DFT results

LaMgPt2Si2 (space group P-3m1); DFT (r2SCAN); CIELAB lightness L*: 71; CIE a*: 1; yellowness (b*): 2; chroma in the CIE L*a*b* colour space: 2
MnP-type molybdenum monoarsenide; DFT (r2SCAN); CIELAB lightness L*: 73; CIE a*: 5; yellowness (b*): -3; chroma in the CIE L*a*b* colour space: 6
Zr5Ru (space group P4/mmm); DFT (r2SCAN); CIELAB lightness L*: 78; CIE a*: 0.00; yellowness (b*): -1; chroma in the CIE L*a*b* colour space: 1
LaPt2O4 (space group I4_1/a); DFT (r2SCAN); CIELAB lightness L*: 39; CIE a*: 4; yellowness (b*): -16; chroma in the CIE L*a*b* colour space: 17
Ca2In17 (space group R-3m); DFT (r2SCAN); CIELAB lightness L*: 92; CIE a*: 0.00; yellowness (b*): 1; chroma in the CIE L*a*b* colour space: 1
Hf3P2 (space group Pnma); DFT (r2SCAN); CIELAB lightness L*: 76; CIE a*: -1; yellowness (b*): 7; chroma in the CIE L*a*b* colour space: 7
TiOsP (space group P-62m); DFT (r2SCAN); CIELAB lightness L*: 77; CIE a*: 0.00; yellowness (b*): -1; chroma in the CIE L*a*b* colour space: 1
Ca2Ir2Zn3In (space group Cm); DFT (r2SCAN); CIELAB lightness L*: 83; CIE a*: -1; yellowness (b*): 3; chroma in the CIE L*a*b* colour space: 4
ScPtAl5 (space group P4/mmm); DFT (r2SCAN); CIELAB lightness L*: 80; CIE a*: -4; yellowness (b*): 1; chroma in the CIE L*a*b* colour space: 4
SrCaCuGe2Si (space group Fmmm); DFT (r2SCAN); CIELAB lightness L*: 73; CIE a*: -1; yellowness (b*): -2; chroma in the CIE L*a*b* colour space: 3
La6PdGa2 (space group P-62m); DFT (r2SCAN); CIELAB lightness L*: 82; CIE a*: 0.00; yellowness (b*): 4; chroma in the CIE L*a*b* colour space: 4
ZrPd9Cu2 (space group P4/mmm); DFT (r2SCAN); CIELAB lightness L*: 81; CIE a*: -2; yellowness (b*): 1; chroma in the CIE L*a*b* colour space: 2
Mg2Rh4InGe (space group P4/mmm); DFT (r2SCAN); CIELAB lightness L*: 78; CIE a*: -3; yellowness (b*): 6; chroma in the CIE L*a*b* colour space: 7
ZrCuGa (space group P63/mmc); DFT (r2SCAN); CIELAB lightness L*: 71; CIE a*: 3; yellowness (b*): 3; chroma in the CIE L*a*b* colour space: 5
Gd3N2S (space group P-3m1); DFT (r2SCAN); CIELAB lightness L*: 44; CIE a*: 2; yellowness (b*): -16; chroma in the CIE L*a*b* colour space: 16
ScMo4 (space group I4/m); DFT (r2SCAN); CIELAB lightness L*: 81; CIE a*: 1; yellowness (b*): 2; chroma in the CIE L*a*b* colour space: 2
FeNiP (space group P4/nmm); DFT (r2SCAN); CIELAB lightness L*: 77; CIE a*: 2; yellowness (b*): 3; chroma in the CIE L*a*b* colour space: 3
Pd5AgGe (space group P4/mmm); DFT (r2SCAN); CIELAB lightness L*: 80; CIE a*: 0.00; yellowness (b*): 4; chroma in the CIE L*a*b* colour space: 4
Ru3PtAl4 (space group R-3m); DFT (r2SCAN); CIELAB lightness L*: 68; CIE a*: -4; yellowness (b*): -5; chroma in the CIE L*a*b* colour space: 6
BiP2O6 (space group Cmcm); DFT (r2SCAN); CIELAB lightness L*: 34; CIE a*: 0.00; yellowness (b*): -6; chroma in the CIE L*a*b* colour space: 6
Nb3VMo8 (space group Immm); DFT (r2SCAN); CIELAB lightness L*: 81; CIE a*: -1; yellowness (b*): 0.00; chroma in the CIE L*a*b* colour space: 1
NiPdTe2 (space group P-1); DFT (r2SCAN); CIELAB lightness L*: 78; CIE a*: 1; yellowness (b*): 13; chroma in the CIE L*a*b* colour space: 13
RuCu5Zn6 (space group Immm); DFT (r2SCAN); CIELAB lightness L*: 85; CIE a*: -1; yellowness (b*): 8; chroma in the CIE L*a*b* colour space: 8
LaPd3Ga (space group Imma); DFT (r2SCAN); CIELAB lightness L*: 78; CIE a*: 1; yellowness (b*): 3; chroma in the CIE L*a*b* colour space: 3
SrAu3Be (space group P4/nmm); DFT (r2SCAN); CIELAB lightness L*: 84; CIE a*: -1; yellowness (b*): 3; chroma in the CIE L*a*b* colour space: 3
NbFe4Ru (space group F-43m); DFT (r2SCAN); CIELAB lightness L*: 83; CIE a*: -3; yellowness (b*): 3; chroma in the CIE L*a*b* colour space: 4
Zr2W2C3 (space group C2/m); DFT (r2SCAN); CIELAB lightness L*: 75; CIE a*: -2; yellowness (b*): 2; chroma in the CIE L*a*b* colour space: 3
AgCuF4 (space group I4/mcm); r2SCAN+U; CIELAB lightness L*: 34; CIE a*: -16; yellowness (b*): -6; chroma in the CIE L*a*b* colour space: 17
Ni5Cu2SiB2 (space group P4/mbm); DFT (r2SCAN); CIELAB lightness L*: 80; CIE a*: 2; yellowness (b*): 9; chroma in the CIE L*a*b* colour space: 9
RbKZn2BiAs (space group P3m1); r2SCAN+rVV10; CIELAB lightness L*: 66; CIE a*: -1; yellowness (b*): -1; chroma in the CIE L*a*b* colour space: 2
Ca2Au2Bi (space group P4/mbm); r2SCAN+rVV10; CIELAB lightness L*: 84; CIE a*: -1; yellowness (b*): 18; chroma in the CIE L*a*b* colour space: 18
Y2ZrAl (space group Imm2); DFT (r2SCAN); CIELAB lightness L*: 79; CIE a*: -1; yellowness (b*): -2; chroma in the CIE L*a*b* colour space: 2